An O atom (of a hydroxyl; neighbours Zn at 2.20 Å (which has 4 O), In at 2.21 Å (5 O), In at 2.26 Å (5 O); H at 0.975 Å; 0.97 Å from the defect) at interstitial H (charge +1; as a hydroxyl; nearest metals Zn at 2.6 Å, In at 2.6 Å, In at 2.7 Å, Zn at 2.9 Å and Zn at 3.1 Å) in low-density amorphous structure of InGaZnO4 at 5.24 grams per cubic centimetre (convolved with a 1 eV broadening function, energies calibrated on the observed peak of ZnO) was studied in r2SCAN with half a core hole (remark: such values missed their lab check; a learned potential made the glass), where its onset of the O K-edge absorption (where the cross-section reaches 0.25 Mb) equals 533.65 eV, its centroid of the O K-edge absorption (over 528 to 548 eV) equals 539.68 eV, its peak energy of the O K-edge absorption (1st of 3 peaks) equals 535.0 eV, its peak energy of the O K-edge absorption (2nd of 3 peaks) equals 537.8 eV and its peak energy of the O K-edge absorption (3rd of 3 peaks) equals 539.2 eV.